DFT results

A neutral Mn vacancy in HMnCl3 [P-1] (30-atom cell) was studied in TASK (remark: not the ground state), where its net spin magnetization integrated over the cell equals 23 μ_B and its largest atomic spin magnetic moment equals 4.578 μ_B. The point defect In_Cr in rhombohedral MgCrF6 [No. 148] (1 out of 4) was studied in r2SCAN, where its net spin magnetization integrated over the cell equals 5 μ_B and its largest atomic spin magnetic moment equals 1.495 μ_B. The point defect S_As in hexagonal K4Na2AsBi [No. 187] (1 out of 4) was studied in LDA (remark: doubtful), where its net spin magnetization integrated over the cell equals 0.001 μ_B and its largest atomic spin magnetic moment equals 0.000 μ_B. Within AM05+U, substitutional potassium on the rubidium site in RbMgCrF6 [P312] (25% K) is found to have a net spin magnetization integrated over the cell of 12 μ_B and a largest atomic spin magnetic moment of 2.960 μ_B. Within r2SCAN, Mo substituting for Sn (3-fold site) in Sn3O4 [P21/c] (1 in 12) is found to have a net spin magnetization integrated over the cell of 2 μ_B and a largest atomic spin magnetic moment of 1.360 μ_B. Within OFR2, the point defect Mg_Cr in orthorhombic CrAsO4 [No. 62] (1 out of 8) is found to have a net spin magnetization integrated over the cell of 20 μ_B and a largest atomic spin magnetic moment of 2.778 μ_B. The point defect Cd_Al in rhombohedral LuAlB2O6 [No. 148] (1 out of 4) was studied in r²SCAN+D3(BJ), where its net spin magnetization integrated over the cell equals 1 μ_B and its largest atomic spin magnetic moment equals 0.094 μ_B. The point defect Zn_In in 3R-CuInO2 (1 out of 7) was studied in rSCAN, where its net spin magnetization integrated over the cell equals 1 μ_B and its largest atomic spin magnetic moment equals 0.143 μ_B. Within HSE06, the point defect Cr_Pd (site 1 of 2) in tetragonal Pd3NiSe4 [No. 84] (1 out of 12) is found to have a net spin magnetization integrated over the cell of 4 μ_B and a largest atomic spin magnetic moment of 3.675 μ_B. Sr substituting for K (6-fold site) in K3ReH6 [Fm-3m] (1 in 12) was studied in BLYP, where its net spin magnetization integrated over the cell equals 7 μ_B and its largest atomic spin magnetic moment equals 1.639 μ_B. The neutral point defect Ba_i in rhombohedral Ba3Cr2S6 [No. 167] (44-atom supercell) was studied in r²SCAN+rVV10 (remark: not the ground state), where its net spin magnetization integrated over the cell equals 26 μ_B and its largest atomic spin magnetic moment equals 3.470 μ_B. Si substituting for P (site 1 of 2) in SrP [P-62m] (1 in 18) was studied in r²SCAN+D4, where its net spin magnetization integrated over the cell equals 0.996 μ_B and its largest atomic spin magnetic moment equals 0.164 μ_B.